Task: estimate the LDA result for hexagonal Sb2Te (space group P-3m1) (-1.6% uniaxial strain along [1-100]).
Answer: near-Fermi-level density of states (DOS, window half-width ≈ 0.2 eV) 0.101 states/eV per atom, ΔE vs. the undeformed cell 1.203 meV atom⁻¹ and uniaxial stress (tension positive) -0.794 GPa

Q: What does LDA give for W3MoC4 (space group Amm2)?
A: The near-Fermi-level density of states (DOS, window half-width ≈ 0.2 eV) is 0.168 states/eV per atom.

Q: What does TASK give for Nb2Pt (space group I4/mcm) (P = 6 GPa)?
A: The near-Fermi-level density of states (DOS, window half-width ≈ 0.2 eV) is 0.806 states/eV per atom.

Q: What does r2SCAN give for TaMoVCrC2 (space group P4mm) (uniaxial ε_[110] = +2%, ε⊥ = 0)?
A: The near-Fermi-level density of states (DOS, window half-width ≈ 0.2 eV) is 0.508 states/eV per atom, the ΔE vs. the undeformed cell is 8.232 meV atom⁻¹ and the uniaxial stress (tension positive) is 11.24 GPa.

Q: What does rev-vdW-DF2 give for Pt2CdCu (space group P4mm) (constrained to the Pt2AuCu lattice)?
A: The near-Fermi-level density of states (DOS, window half-width ≈ 0.2 eV) is 0.509 states/eV per atom and the ⟨vF⟩ is 6.529 10⁵ m/s.

Q: What does r2SCAN give for YSc3Ag4 (space group P4/mmm)?
A: The near-Fermi-level density of states (DOS, window half-width ≈ 0.2 eV) is 0.678 states/eV per atom.

Task: estimate the LAK result for TaGeSe2 (space group P-6m2).
Answer: near-Fermi-level density of states (DOS, window half-width ≈ 0.2 eV) 0.432 states/eV per atom and ⟨vF⟩ 4.682 10⁵ m/s

Task: estimate the r2SCAN result for AuAs (space group Cmcm) (on the lattice of AuSb).
Answer: near-Fermi-level density of states (DOS, window half-width ≈ 0.2 eV) 0.444 states/eV per atom and ⟨vF⟩ 5.835 10⁵ m/s